Computed values

| Crystal | Symmetry | Case | Method | Remark | Result |
|---|---|---|---|---|---|
| buckled-dimer Si₀.₅Ge₀.₅(100)p(2×2) surface without adsorbates | - | O atom (bonded to Mo, and to Si of the surface) of intact adsorbed MoO2Cl2, θ = 0.82 nm⁻² | PBEsol ΔSCF on r2SCAN+rVV10 geometries | not checked against measurements; one random arrangement of the alloy; at best metastable, as a reacted form is lower; less sure, as electrons probably drifted into a level that the hole pulls down | ΔBE(O 1s) vs. O bonded to Mo in MoO₂Cl₂(g) -2.41 eV |
| monoclinic hafnium dioxide | - | Nb at the Hf position paired with Al at the Hf position, charge -1, spin 1/2, about C1 symmetry, nucleus: O with 2 Hf at 2.04 to 2.11 Å and 1 Nb at 2.06 Å, 2.06 Å from the atom with the most spin | r2SCAN on HSE06 geometries | in a test radical the isotropic part was over 25% off the all-electron value | isotropic ¹⁷O hyperfine constant A_iso -1.89 MHz; ¹⁷O anisotropic HFCC A_aniso (A∥ = A_iso + 2A_aniso) -2.83 MHz |
| solid C6H14S2Te (SMILES CC(C)S[Te]SC(C)C) | - | molecular crystal, SG P-1, 2 f.u./primitive cell | PBE0-D4//rev-vdW-DF2 | the same calculation in rev-vdW-DF2 missed its lab check on differences between like compounds; melting and decomposition are ignored | common logarithm of the equilibrium vapor pressure in Pa at 25 °C 0.2; common logarithm of the equilibrium vapor pressure in Pa at 75 °C 2.5; common logarithm of the equilibrium vapor pressure in Pa at 125 °C 4.3; common logarithm of the equilibrium vapor pressure in Pa at 175 °C 5.6; temperature giving 1 Torr saturation vapor pressure over the solid 338 K |
| Ni(CH3N(CH2)CH2CH2N(CH3)CH3) adsorbed on Al-terminated NiAl(100) | - | - | rev-vdW-DF2 | - | d(Ni–N) in the adsorbate 2.04 Å |
| cubic yttrium(III) oxide | Ia-3, no. 206 | vanadium at the Y position, Y site with O coordination number 6 and average bond distance 2.28 Å, supercell moment 1 μB for charge +1, 2 μB for charge 0 | DD-r2SCAN | - | mass-weighted displacement ΔQ between charge states +1 and 0 1.68 amu^½ Å; max. atomic displacement, +1/0 0.21 Å |
| Hf₀.₅Zr₀.₅O₂ + 3.12 at.% Al + 3.12 at.% P (cation basis), orthorhombic Pbca, antipolar | - | stress-free, Hf₁₅Zr₁₅AlPO₆₄ SQS supercell, one configuration | r2SCAN+rVV10 | - | mean atomic charge of Al from Bader analysis 2.60 e; mean atomic charge of Hf from Bader analysis 2.73 e; mean atomic charge of Zr from Bader analysis 2.69 e; mean atomic charge of P from Bader analysis 3.83 e; mean atomic charge of O from Bader analysis -1.37 e |
| the reaction Cu(dmap)2* + H* → Cu(dmap)* + Hdmap* on Al/Cu-terminated θ-CuAl2(101) | - | Hdmap: 1-dimethylamino-2-propanol, dmap: 1-dimethylamino-2-propoxide | optB88-vdW//rev-vdW-DF2 | the same calculation in rev-vdW-DF2 missed its lab check; a bond is so stretched that an adsorbate may be little more than its pieces; the barrier may be far too high, as the path may not begin at the reactant's lowest pose; only an estimate, as no saddle converged | E_TS − E_IS, with the reactants adsorbed separately as the initial state 0.79 eV |
| α-cristobalite SiO₂(101) surface with 2.4 OSi(CH3)3 and 2.4 OH groups per nm² | - | S atom (in a molecule with no bond to the surface; bonded to 3 O and C) of intact adsorbed MeSO3H, θ = 0.61 nm⁻² | r2SCAN ΔSCF on r2SCAN+rVV10 geometries | its lab check passed, but had no case like this; one of several forms of this termination | BE(S 2p3/2) relative to E_vac of the surface prior to adsorption (single-line experimental calibration) 173.72 eV |
| In-Zn-O in the amorphous phase (In:Zn at. ratio 5:1) | - | In atom (bonded to 5 O; 2.86 Å from the defect) at interstitial H (charge -1; as H on metal; nearest metals In at 1.9 Å, In at 2.0 Å, In at 2.9 Å, Zn at 3.1 Å and Zn at 3.4 Å) | HSE06 on r2SCAN geometries | such values missed their lab check, which had only other elements; a learned potential made the glass; usually not the lowest form at this charge | QCC C_Q for In-115 289 MHz |
| TaCl5 adsorbed on bare β-Si3N4(0001) | - | coverage 0.67 per nm², intact | ωB97M-V//r2SCAN+rVV10 | not checked against measurements; partly dissociated, with a bond stretched by over 18%; the surface is metastable, as it has a lower form | adsorption energy (negative if bound) -4.68 eV |
| hydroxyl-covered β-Ga₂O₃(010) slab with 5.8 terminal and 5.8 bridging OH per nm² of surface | - | S atom (in CH3O3S; bonded to 3 O and C; accepting an H bond from O) of the adsorbed product of the step OH* + MeSO3H → O3SMe* + H2O, θ = 0.73 nm⁻² | r2SCAN on r2SCAN+rVV10 geometries | the product may have lower forms | initial-state Bader charge of S (no core hole) 3.21 e; Bader charge on core-ionised S, counting the hole's positive charge 2.38 e; number of electrons gained by the adsorbate on core-hole formation from Bader analysis, which overestimates the charge transfer 0.14 |
| aluminium arsenide (AlAs) | F-43m, no. 216 | under isotropic tensile stress | r2SCAN | - | stress under hydrostatic tension at 0.8% mean linear strain 1.73 GPa; stress under hydrostatic tension at 2% mean linear strain 3.98 GPa; stress under hydrostatic tension at 4% mean linear strain 6.95 GPa; stress under hydrostatic tension at 6% mean linear strain 9.11 GPa; stress under hydrostatic tension at 8% mean linear strain 10.7 GPa; stress under hydrostatic tension at 10% mean linear strain 11.6 GPa |